Compound & Space group & System & Method & Remark & Result \\
\hline
W₃Se₅S & - & 2D sheet, biaxially strained in plane by +2% & HSE06@PBE & doubtful & electron affinity 3.32 eV \\
HgCdSTe & R3m, rhombohedral & +3% equibiaxial strain in (0001) & r2SCAN meta-GGA & - & lowest optical phonon frequency at Γ (imaginary shown as negative) 17.86 cm⁻¹ \\
NaK₅Se₃ & P6̄2m, hexagonal & at 1.5 gigapascals & PET-MAD-S 1.6 (machine-learned potential) & - & atomic volume 32.3 Å3/atom \\
rhombohedral Ni₇La₂ & - & (0001) plane strained biaxially by +2%, remaining dimensions unchanged & PET-MAD-S 1.6 (machine-learned potential) & - & strain energy per atom 10.15 meV atom⁻¹; mean in-plane stress σ∥ (positive = tensile) 5.355 GPa \\
Mn₂PAs & Pmn2₁, orthorhombic & (001) plane strained biaxially by +3%, remaining dimensions unchanged & DFT (PBE) & doubtful: the average over energy may be far from the value at the Fermi level itself, and can even change the other way & N(E) within ~0.2 eV of EF 0.553 states/eV per atom \\
ZnCdSeTe & P3m1, trigonal & - & SevenNet-0 (machine-learned potential) & without LO-TO splitting & highest Γ-point phonon frequency 178 cm⁻¹ \\
MgCdTe₂ & P3m1, trigonal & - & r2SCAN meta-GGA & - & density ρ 4.715 g cm⁻³; nearest-neighbor distance averaged over all atoms 2.810 angstrom; lattice parameter along the a axis 4.604 angstrom; c-axis lattice parameter 7.519 angstrom; average distance from the Mg site to its 4 nearest neighbors 2.801 angstrom \\
W3GeSi5 & Cm & - & rSCAN & doubtful & N(E) within ~0.2 eV of EF 0.081 states/eV per atom \\
SnCu₂Li₂S₄ & I4̄2m, tetragonal & - & DFT (PBE) & - & atomic volume 20.2 Å3/atom \\
Al₂InP₂N & P3m1, trigonal & - & r²SCAN+D3(BJ)-ATM & doubtful: the cell is unstable against strain in DFT & elastic modulus C44 39.03 GPa; isotropic Poisson ratio (VRH) 0.352; Vickers hardness (empirical model) 4.837 GPa; longitudinal sound velocity vl (polycrystalline) 6.179 km/s; vt (polycrystal) 2.952 km/s; θD^el 374.2 K \\
NiPdGeSi & Pm, monoclinic & +4.5% equibiaxial strain in (001) & DFT (PBE) & - & maximum first-shell Ge–neighbour separation r_max 2.996 angstrom; out-of-plane strain normal to (001) -4.463 % \\
wolframite-type magnesium wolframate & - & +1.6% equibiaxial strain in (100) & r2SCAN meta-GGA & doubtful & hole conductivity effective mass (directional harmonic mean) 4.008 m_0 \\
LaTeCl & P4/nmm, tetragonal & uniaxial strain ε = -1.2% along [110] & PBE0 & - & computed electronic band gap 1.76 eV \\
NbTaAsP & Cm, monoclinic & -1.5% equibiaxial strain in (010) & DFT (PBE) & - & lattice parameter along the a axis 11.90 angstrom; cell parameter along the b axis 3.474 angstrom; c-axis lattice parameter 6.663 angstrom; density ρ 9.540 g cm⁻³; nearest-neighbor distance averaged over all atoms 2.546 angstrom; minimum distance from As to its nearest neighbors 2.597 angstrom \\
Ge₂MnSe₄ & - & 2D sheet & DFT-LDA & doubtful & E_vac − EF 5.40 eV \\
Cd3SSeTe & P3m1 & - & DFT (PBE) & - & lowest optical phonon frequency at Γ (imaginary shown as negative) 28.36 cm⁻¹ \\